DFT results

Cu3Au-type Pt₃Ge | PET-OMat-S (machine-learned potential) | cell volume per atom 15.6 Å³ per atom
YBiSbInO₆ [R3, No. 146], 2 GPa | r2SCAN meta-GGA | calculated band gap 3.21 eV
Al₃PAsSb [C222, No. 21] | r2SCAN meta-GGA | longest center-to-vertex distance in the Sb coordination polyhedron 2.622 angstrom
CdI2-type vanadium ditelluride, -4.5% (0001) biaxial strain, out-of-plane dimension fixed | HSE06+D3(BJ) | net magnetization 0.49 μ_B/atom
KRhSe₂ [R3̄m, No. 166] | r2SCAN meta-GGA (remark: without LO-TO splitting) | top zone-centre optical mode 230 cm⁻¹
TlCdFBr₂ [P2₁/m, No. 11], -0.5% isotropic strain within the (001) plane | r2SCAN+rVV10 | cell volume per atom 26.7 Å³ per atom
Pd3MgIn2 [P-3m1] | OFR2 | DOS within ~0.4 eV of EF 0.357 states/eV per atom | mixing energy relative to PdIn and PdMg in the Pm3̄m structure -45.99 meV/atom
CsRb3Te2 [P-4m2] | r2SCAN meta-GGA | directional harmonic mean hole mass ⟨1/mh*⟩⁻¹ 2.201 mₑ